Computed values

Calculations on W2MoSi (space group No. 40) (in the unit cell of V2MoSi) with r²SCAN yield a mean distance to the nearest neighbour of 2.439 Å and a mean distance from the W site to its 14 nearest neighbours of 2.757 Å.
Calculations on GaSb3Se3Te3 (space group No. 6) (in the unit cell of InSb3Se3Te3) with r2SCAN+rVV10 yield a mean distance to the nearest neighbour of 2.674 Å and a mean distance from the Ga site to its 6 nearest neighbours of 3.024 Å.
With r²SCAN, we obtain for Na2CuAsSe4 (space group No. 121) (in the unit cell of Na2CuAsS4) a mean distance to the nearest neighbour of 2.391 Å and a mean distance from the Se site to its 2 nearest neighbours of 2.319 Å.
With r²SCAN, we obtain for Al2TiO5 (space group No. 63) (in the unit cell of Sc2TiO5) a mean distance to the nearest neighbour of 1.955 Å and a mean distance from the Al site to its 6 nearest neighbours of 2.054 Å.
Calculations on SnSi5C6 (space group No. 156) (-2.4% biaxial strain in (0001), no Poisson relaxation) with r²SCAN yield a mean distance to the nearest neighbour of 1.880 Å, a shortest distance from Sn to its first shell of neighbours of 2.025 Å and a longest distance from Sn to its first shell of neighbours of 2.181 Å.
Calculations on Zr2TiZn (space group No. 131) (in the unit cell of Zr2TiAu) with r²SCAN yield a mean distance to the nearest neighbour of 2.747 Å and a mean distance from the Zn site to its 12 nearest neighbours of 3.009 Å.
Calculations on Sr2ZnIn3 (space group No. 8) (in the unit cell of Sr2MgIn3) with r²SCAN yield a mean distance to the nearest neighbour of 3.094 Å and a mean distance from the Zn site to its 4 nearest neighbours of 2.920 Å.
With r²SCAN, we obtain for chalcopyrite ZnGeAs2 (+3.6% biaxial strain in (110), no Poisson relaxation) a mean distance to the nearest neighbour of 2.486 Å, a shortest distance from Ge to its first shell of neighbours of 2.484 Å and a longest distance from Ge to its first shell of neighbours of 2.512 Å.
Calculations on ZrRuBr6 (space group No. 157) (in the unit cell of ZrRuI6) with r2SCAN+rVV10 yield a mean distance to the nearest neighbour of 2.569 Å and a mean distance from the Br site to its 2 nearest neighbours of 2.611 Å.
With r²SCAN, we obtain for Na2MgHgF6 (space group No. 146) (+1% strain along the [1-100] axis, no transverse cell relaxation) a mean distance to the nearest neighbour of 2.078 Å, a shortest distance from Na to its first shell of neighbours of 2.231 Å and a longest distance from Na to its first shell of neighbours of 2.388 Å.
Calculations on NaAgF2 (space group No. 11) (+2% strain along the [100] axis, no transverse cell relaxation) with r²SCAN yield a mean distance to the nearest neighbour of 2.305 Å, a shortest distance from Ag to its first shell of neighbours of 2.386 Å and a longest distance from Ag to its first shell of neighbours of 2.916 Å.
With r²SCAN, we obtain for TaNbMo8 (space group No. 65) (+2% biaxial strain in (001), no Poisson relaxation) a mean distance to the nearest neighbour of 2.746 Å, a shortest distance from Nb to its first shell of neighbours of 2.811 Å and a longest distance from Nb to its first shell of neighbours of 2.846 Å.
Calculations on AgCdSbO4 (space group No. 82) with r²SCAN yield a mean distance to the nearest neighbour of 1.998 Å and a mean distance from the Cd site to its 4 nearest neighbours of 2.190 Å.
With r²SCAN, we obtain for Pd2CuSn4 (space group No. 166) ([0001]–[1-100] shear strain: +1.8%) a mean distance to the nearest neighbour of 2.667 Å, a shortest distance from Pd to its first shell of neighbours of 2.594 Å and a longest distance from Pd to its first shell of neighbours of 2.859 Å.
With HSE06, we obtain for Sr3Lu4O9 (space group No. 155) (in the unit cell of Ba3Lu4O9) a mean distance to the nearest neighbour of 2.273 Å and a mean distance from the Sr site to its first shell of neighbours of 2.607 Å.
With r²SCAN, we obtain for LaNiCu2 (space group R-3m) (on the lattice of SrNiCu2) a mean distance to the nearest neighbour of 2.577 Å and a mean distance from the La site to its 14 nearest neighbours of 3.311 Å.